CaIrInGa (space group Cmc21)
functional: DFT (r2SCAN)
electron occupation of the 5d subshell per iridium atom: 8.3
centroid of the occupied Ir 5d PDOS (EF = 0): -2.37 eV
electron occupation of the 5s subshell per indium atom: 1.2
centroid of the occupied In 5s PDOS (EF = 0): -5.70 eV
electron occupation of the 5p subshell per indium atom: 2.2
centroid of the occupied In 5p PDOS (EF = 0): -2.91 eV

Sr₂PuBr₆ (space group C2/m, monoclinic)
functional: r²SCAN+rVV10
local magnetic moment on Pu: 5.53 Bohr magnetons

AuInGa₃ (space group P2₁/m, monoclinic)
functional: DFT (r2SCAN)
average Bader volume of Au: 24.5 Å^3
average Bader volume of In: 24.2 Å^3
average Bader volume of Ga: 17.7 Å^3

RbBaCl₃ (space group R3c, rhombohedral)
functional: hybrid DFT (HSE06)
calculated smallest direct band-gap energy Eg,dir: 6.51 eV
calculated SOC-corrected band gap: 6.48 eV

Tl₂HfSe₃ (space group P2₁/m, monoclinic)
functional: r²SCAN+rVV10
average Bader volume of Tl: 30.1 Å^3
average Bader volume of Hf: 13.6 Å^3
average Bader volume of Se: 30.9 Å^3

LaV(PO₄)₂ (space group C2/m, monoclinic)
functional: hybrid DFT (HSE06)
calculated band gap: 3.24 eV

Y₃Mg₃PtCuAu (space group P6̄, hexagonal)
functional: DFT (r2SCAN)
unscreened plasma frequency: 4.01 eV
root-mean-square Fermi velocity: 4.16 ×10⁵ m/s
ρλ: 13.9 ×10⁻¹⁶ Ω m²
ħω_p,min: 3.43 eV
ħω_p (max): 4.99 eV
ρλ along the most favorable axis: 8.86 ×10⁻¹⁶ Ω m²

In₂CrF₅ (space group P1̄, triclinic)
functional: hybrid DFT (HSE06)
size of the largest magnetic moment inside any chromium atomic sphere: 2.44 Bohr magnetons